| crystal | symmetry | method | remark | energy of mixing from Sr2SiGeO6 and Sr2SnSiO6 in the P21 structure [meV/atom] |
|---|---|---|---|---|
| ordered SrSn0.25Si0.5Ge0.25O3 | P1 | HSEsol | doubtful: it includes the strain energy of another functional's geometry | 3.067 |